crystal, space group, method, net moment [μB/atom]
cubic NaLiBi₂, Fm3̄m, r2SCAN+rVV10, 0.0
orthorhombic K₃NbWO₇, Cmc2₁, r2SCAN, 0.0
cubic LaAcF₆, Fm3̄m, r2SCAN, 0.0
monoclinic Ba₂AcN₂I, Pc, r2SCAN, 0.0